1. hexagonal Al₃Ga₂NiLu₃ in P6̄2m: SevenNet-l3i5 (machine-learned potential) (remark: without LO-TO splitting) highest zone-center phonon frequency 286 cm-1
2. tetragonal SnNiCu₂ in P4/mmm: DFT (r2SCAN) (remark: without LO-TO splitting) highest zone-center phonon frequency 222 cm-1
3. monoclinic Sn₂Ti₅ZrO in Cm: SevenNet-0 (machine-learned potential) (remark: without LO-TO splitting) highest zone-center phonon frequency 368 cm-1
4. hexagonal CoIrNb in P6₃/mmc: SevenNet-l3i5 (machine-learned potential) (remark: without LO-TO splitting) highest zone-center phonon frequency 236 cm-1
5. monoclinic Zn₃NaAgO₄ in Cm: MACE-MPA-0 (machine-learned potential) (remark: without LO-TO splitting) highest zone-center phonon frequency 528 cm-1
6. monoclinic Co₆Hf₄CdMg₃ in Pm: PET-OMat-S (machine-learned potential) (remark: without LO-TO splitting) highest zone-center phonon frequency 317 cm-1
7. cubic Hg₃BeS₄ in P4̄3m: BLYP (remark: without LO-TO splitting) highest zone-center phonon frequency 406 cm-1
8. tetragonal Co₄Ag in I4/m: PET-OMat-S (machine-learned potential) (remark: without LO-TO splitting) highest zone-center phonon frequency 241 cm-1